Calculated properties

Formula	Space group	Theory	Result
Y2MgAu3Ga4	P-4m2	DFT (r2SCAN)	mean Y Bader volume 16.7 Å^3; mean Mg Bader volume 6.1 Å^3; mean Au Bader volume 27.4 Å^3; mean Ga Bader volume 18.7 Å^3
K3NpSn2S6	C2/m	r2SCAN+rVV10	mean K Bader volume 21.0 Å^3; mean Np Bader volume 19.4 Å^3; mean Sn Bader volume 20.9 Å^3; mean S Bader volume 31.5 Å^3
Rb4AgZn3F12	Im-3m	DFT (r2SCAN)	mean Rb Bader volume 22.4 Å^3; mean Ag Bader volume 14.5 Å^3; mean Zn Bader volume 8.5 Å^3; mean F Bader volume 13.5 Å^3
ScRhPdGa	I-4m2	DFT (r2SCAN)	mean Sc Bader volume 9.6 Å^3; mean Rh Bader volume 19.3 Å^3; mean Pd Bader volume 18.5 Å^3; mean Ga Bader volume 13.8 Å^3
Zr3AuAl3Si2	P-62m	DFT (r2SCAN)	mean Zr Bader volume 15.2 Å^3; mean Au Bader volume 29.9 Å^3; mean Al Bader volume 9.4 Å^3; mean Si Bader volume 26.3 Å^3
CaCo3(P2O7)2	P21/c	r2SCAN+U	mean Ca Bader volume 12.7 Å^3; mean Co Bader volume 9.3 Å^3; mean P Bader volume 2.8 Å^3; mean O Bader volume 14.0 Å^3
Sr5Sn3	I4/mcm	DFT (r2SCAN)	mean Sr Bader volume 24.7 Å^3; mean Sn Bader volume 60.4 Å^3
Ti2MnRh	Fm-3m	DFT (r2SCAN)	mean Ti Bader volume 9.5 Å^3; mean Mn Bader volume 15.2 Å^3; mean Rh Bader volume 21.1 Å^3
Tl3USe4	P2/c	r2SCAN+rVV10	mean Tl Bader volume 31.5 Å^3; mean U Bader volume 20.2 Å^3; mean Se Bader volume 32.8 Å^3
NaCa2Cl5	Cmcm	r2SCAN+rVV10	mean Na Bader volume 9.6 Å^3; mean Ca Bader volume 13.3 Å^3; mean Cl Bader volume 35.6 Å^3
BaSnH2Cl8	P-1	r2SCAN+rVV10	mean Ba Bader volume 28.4 Å^3; mean Sn Bader volume 12.4 Å^3; mean H Bader volume 3.2 Å^3; mean Cl Bader volume 31.6 Å^3
La4Ru3	C2/m	DFT (r2SCAN)	mean La Bader volume 24.2 Å^3; mean Ru Bader volume 25.4 Å^3